A neutral interstitial H atom in FeSrBaO4 (Cmcm) (28-atom cell, from the pure elements) was studied in GGA-PBEsol, where its E_f equals -0.12 eV.
A neutral Mn-on-Pd antisite defect (site 3 of 5) in GaPd14Mn (P4/mmm) (32-atom cell, from the pure elements) was studied in MACE-MPA-0 (machine-learned potential), where its E_f equals -0.92 eV.